compound	case	functional	remark	energy of the transition state relative to the gas-phase reactant [eV]
dissociation of adsorbed HCHO into adsorbed HCO and H on Cl-precovered Ru(0001) (5.9 Cl atoms per nm²)	supercell area of 1.02 nm²	optB88-vdW//rev-vdW-DF2	the same calculation in rev-vdW-DF2 missed its lab check on clean surfaces' barriers; any barrier to entering the layer is left out	-0.67
dissociation of adsorbed MoBr4 into adsorbed MoBr3 and Br on O-precovered Mo(110) (10.7 O atoms per nm²)	supercell area of 1.12 nm²	rev-vdW-DF2	this method missed its lab check on clean surfaces' barriers; the layer has a lower arrangement that the search missed; the layer rearranges into a higher form than its reference, and a lower one may exist	-3.08
the reaction SiH3N(CH3)2* → SiH2N(CH3)2* + H* on Ni/Si-terminated NiSi(111) precovered with 0.6 iPr-dad per nm²	1.54 nm² cell, iPr-dad: 1,4-diisopropyl-1,4-diazabutadiene	rev-vdW-DF2	this method missed its lab check on clean surfaces' barriers	-1.22
dissociation of adsorbed N2H4 into adsorbed NH2NH and H on the Rh(211) surface precovered with 1.7 MeCp ligands per nm²	supercell area of 1.78 nm²	r²SCAN+rVV10//rev-vdW-DF2	the same calculation in rev-vdW-DF2 missed its lab check on clean surfaces' barriers; the layer has a lower arrangement that the search missed; any barrier to entering the layer is left out; the slab's lower magnetic state isn't used	-0.97